Simulation summary

With optB88-vdW//rev-vdW-DF2, we obtain for an adsorbed layer of (CH3)3CN on Al-terminated Al3Ta(110) (1.86 nm² cell) (remark: not checked against measurements; the surface itself rearranges; at best metastable in rev-vdW-DF2; lies above a mixture of thinner and denser layers in rev-vdW-DF2; may be far too high, as forms that rebuild the surface were set aside) a mean energy of formation per adspecies at a surface density of 4.8 nm⁻², relative to CH4(g), NH3(g) and H2(g) of 3.10 eV. Calculations on Hf/N-terminated HfN(100) bearing a Cp adlayer (1.03 nm² cell) with r²SCAN+rVV10//rev-vdW-DF2 (remark: not checked against measurements) yield an adlayer formation energy per adsorbate at 1.0/nm², with gaseous CH4 and H2 as reference states of 4.45 eV and an adlayer formation energy per adsorbate at 1.9/nm², with gaseous CH4 and H2 as reference states of 4.42 eV.